| formula | symmetry | system | functional | remark | result | lab value |
|---|---|---|---|---|---|---|
| OsAl31 | Pm-3m | - | r2SCAN | - | mean atomic volume 15.8 Å3/atom | - |
| Hf2Be2Tl | P4/mbm, tetragonal | (111) surface plane | r2SCAN | - | work function 4.21 eV | - |
| RhW7S16 | P1, triclinic | - | HSE06+D3 | - | calculated density 7.76 g/cm3; formation energy with respect to competing phases 132 meV per atom | - |
| tritin tetroxide (Sn3O4) | P4_2/mbc, tetragonal | - | HSE06 | - | theoretical direct band gap 2.44 eV | - |
| La3Ni2Si3 | Cmcm, orthorhombic | - | r2SCAN | - | formation energy -0.74 eV/atom | - |
| thortveitite-type zinc pyrophosphate | - | - | r2SCAN | - | formation energy -2.18 eV/atom | Zn2P2O7 (C2/c): formation enthalpy -600 kcal/mol (single crystal, 298.15 K) |
| Nb10Ge7 | P-31m, trigonal | point defect B(i) | r2SCAN | with one Ge atom pushed out of its site | lattice volume expansion due to a single boron interstitial 2.7 Å³ | - |
| La17FeSn6O36 | P1, triclinic | - | HSE06 | - | theoretical electronic band gap 2.95 eV | - |